DFT results

AM05 gives the (101) facet of tantalum phosphide TaP4 in P4/mmm, no. 123 (10.8 Å film) a surface energy σ of 0.98 J m-2.